Calculated properties

[r2SCAN meta-GGA] zinc-blende Ge0.5Si0.5, scandium-for-germanium substitution (Sc(Ge)): d_min(Sc–Si), q = 0 = 2.56 Å, distance of the Sc atom from the lattice site, charge 0 = 0.62 Å, d_min(Sc–Si), q = -1 = 2.68 Å, distance of the Sc atom from the lattice site, charge -1 = 1.00 Å